DFT results

With r2SCAN+rVV10, we obtain for tetragonal silver magnesium indium telluride (AgMg₂InTe₄) in I-42m an E_form of -0.67 eV atom⁻¹.

With band alignment (HSE06, as a correction to r2SCAN+rVV10), we obtain for the (11-20) surface of Al5Si4C4N5 in P3m1 (against: TiO2) a ΔEc vs rutile TiO₂ (HSE06, most stable face) of 1.03 eV, a HSE06 hole injection barrier from rutile TiO₂ of -3.42 eV and a lower of the electron and hole barriers from rutile TiO₂ at the HSE06 level of -3.42 eV.